First-principles data

Within rev-vdW-DF2, a nanosheet of TiBi intermetallic (P4/nmm) (3 layers) is found to have a WF of 4.5 eV.
Within DFT-LDA, the (110) surface of NbCoNiAl (F-43m) (10.4 Å film) (remark: doubtful) is found to have a WF of 4.6 eV.
The (100) face of platinum telluride (PtTe$_{5}$) (P2/m) (20.4 Å film) was studied in GGA-PBEsol, where its WF equals 4.7 eV.
Within GGA-PBEsol, the (100) face of Mn$_{3}$Zn$_{2}$Ga$_{2}$ intermetallic (C2/m) (4.5 Å film) is found to have a WF of 4.4 eV.
The (001) face of titanium niobium germanide (Ti$_{2}$NbGe$_{6}$) (C222) (13.5 Å film) was studied in r2SCAN meta-GGA, where its WF equals 4.2 eV.
A (101)-oriented film of calcium cobalt antimonide (CaCoSb$_{2}$) (about 8 Å thick (on the ordered crystal's own axes)) was studied in GGA-PBEsol, where its WF equals 4.2 eV.
Within DFT-LDA, the (010) surface of Ti6RuCu5 (Cmm2) (19.6 Å film) is found to have a WF of 4.1 eV.
Within HSEsol, the (010) face of iridium monoboride (IrB) (Pnma) (5.7 Å film) is found to have a WF of 5.3 eV.
A nanosheet of tantalum sulfide (TaS$_{5}$) (P2$_{1}$/m) (2 layers) was studied in r2SCAN+D3(BJ) (remark: doubtful), where its WF equals 4.9 eV.
Within HSEsol, the (110) face of Zr$_{4}$WZn$_{3}$ intermetallic (P4/mmm) (7.1 Å film) is found to have a WF of 4.3 eV.
Within r2SCAN meta-GGA, the (11$\bar{2}$0) face of CoAuIn intermetallic (P3m1) (8.9 Å film) is found to have a WF of 4.4 eV.
The (110) face of Co$_{4}$PtAl$_{5}$ intermetallic (P4/mmm) (4.0 Å film) was studied in HSE06 hybrid DFT (remark: doubtful: the run may have ended in a false, metastable or unconverged electronic or spin state), where its WF equals 4.5 eV.